Simulation summary

r2SCAN+U+rVV10 run on Pb2NiF6 (space group P42/ncm) finished: largest atomic moment = 1.73 μB, magnetisation = 0.00 T, lead of parallel spins over the best other order = -46 meV per magnetic atom
G0W0 with spin-orbit coupling run on SeTeW (space group P-6m2) finished: calculated band gap = 0.62 eV
G0W0 with spin-orbit coupling run on Bi2LiNaSe4 (space group R-3m) finished: calculated band gap = 1.19 eV
r2SCAN0 run on F47GaOPt8Sr7 (space group P1) finished: formation energy = -2.58 eV per atom
DFT-r2SCAN run on (11-21)-oriented Mn2Os3Si surface (space group P-62m) finished: surface energy = 2.47 J/m²
DFT-r2SCAN run on CaY11Rh6Pt30 (space group P-3m1) finished: formation energy = -0.93 eV per atom
DFT-r2SCAN run on O15Pb5Ti4Zr (space group Cmm2) finished: calculated band gap = 2.30 eV
DFT-HSE06 run on α-Gd2S3 finished: calculated least direct gap = 1.35 eV
DFT (LDA) run on K2BaO2 (space group P-3m1) finished: density = 4.19 g/cm³, energy above competing phases = 38 meV/atom
r2SCAN+rVV10 run on As2Ga4In4O26Te3 (space group R-3) finished: shear modulus = 75 GPa, Young's modulus = 187 GPa
DFT-r2SCAN run on TiSi2N4 (space group P63/mmc) finished: volume = 10.5 Å³ per atom
DFT-r2SCAN run on Cs2Ba4Hf3Ta2O16 (space group I4/mmm) finished: calculated band gap = 2.52 eV
DFT-r2SCAN run on (121)-oriented B4Mn4Si surface (space group Immm) finished: surface energy = 1.97 J/m²
DFT-HSE06 run on CsAlAs2SeS4 (space group P1) finished: calculated band gap = 2.70 eV
DFT (LDA) run on B2C14CsLi (space group Pmmm) finished: shear modulus = 75 GPa, Young's modulus = 187 GPa
r2SCAN+rVV10 run on Si2O(BO3)2 (space group Pnn2) finished: calculated band gap = 6.38 eV
DFT-r2SCAN run on (10-17)-oriented Re5W3Zr4 surface (space group R-3m) finished: surface energy = 3.08 J/m²
DFT-HSE06 run on Ca4YO4N (space group I4/m) finished: calculated least direct gap = 2.94 eV, calculated band gap with spin-orbit coupling = 2.94 eV
DFT-r2SCAN run on NaW3C2N2 (space group P-3m1) finished: formation energy = -0.18 eV per atom
DFT-r2SCAN run on (135)-oriented Ge5Y3 surface (space group Fdd2) finished: surface energy = 0.90 J/m²
r2SCAN, averaged at 300 K, over all directions run on F2GaH2N (space group P2_12_12_1) finished: mean hole mass = 1.55 mₑ
DFT-r2SCAN run on InBF4 (space group Pnma) finished: magnetic moment = 0.00 μB per atom
DFT-r2SCAN run on SiTc2W (space group Fm-3m) finished: volume = 14.0 Å³ per atom
DFT-HSE06 run on KC3H3O4N2·H2O (space group Pnnm) finished: calculated band gap = 4.85 eV
DFT-r2SCAN run on Co3Al2Si (space group P-3m1) finished: formation energy = -0.52 eV per atom
RPBE run on NTi2Zn (space group Cmcm) (remark: +1.44 eV on another face) finished: adsorption energy of H less that of Cl by RPBE = 0.89 eV
DFT-r2SCAN run on (11-23)-oriented Al7GaLa7O24Sr surface (space group R3) finished: surface energy = 1.58 J/m²
DFT-r2SCAN run on (11-22)-oriented RhSi surface (space group P6_3/mmc) (remark: perhaps lowered by a distortion) finished: surface energy = 1.31 J/m²
DFT-PBEsol run on Hf6OsTe2 (space group P-62m) finished: magnetic moment = 0.00 μB per atom
DFT (LDA) run on (112)-oriented ordered W0.5Mo0.5B surface (space group I4_1md) finished: surface energy = 3.04 J/m²
DFT-r2SCAN run on Ca3Ga2Ge4O14 (space group P321) finished: formation energy = -2.31 eV per atom
HSE06+D3 run on TlBi3In7SbS18 (space group Pm) finished: formation energy = -0.57 eV per atom